Calculated properties

crystal & case & theory & remark & ¹⁷O NMR quadrupolar coupling parameter C_Q [MHz] & electric field gradient asymmetry parameter \\
\hline
amorphous InGaZnO$_{4}$ with a low mass density of 5.24 g cm⁻³ & O atom (bonded to 1 In and 2 Ga at 1.84 to 2.09 Å), sample 4, generated by quenching, no defect introduced & r²SCAN & such values missed their lab check; a learned potential made the glass & 5.22 & 0.30 \\